- clean amorphous InGaZnO4, F atom (in a molecule with no bond to the surface; bonded to Cl; 0.4 Å above the adsorbate-free surface's top heavy atom) of intact adsorbed ClF3, 0.86 nm⁻² coverage: HSE06 ΔSCF on r2SCAN+rVV10 geometries (remark: its lab check passed, but had no case like this; one small patch, and a learned potential made the glass; partly dissociated, with a bond stretched by over 18%; at best metastable, as a reacted form is lower; less sure, as electrons probably drifted into a level that the hole pulls down) EB(F 1s) (adsorbate-free surface E_vac = 0, calibrated to one experimental line) 691.67 eV
- Ir(111) slab with a p(2×2) array of O adatoms in threefold fcc positions (¼ monolayer), F atom (bonded to Ir of the surface) of adsorbed atomic F, 0.98 nm⁻² coverage: PBEsol ΔSCF on r2SCAN+rVV10 geometries (remark: its lab check passed, but had no case like this) Fermi-referenced F 1s XPS binding energy calibrated to a single measured peak 682.03 eV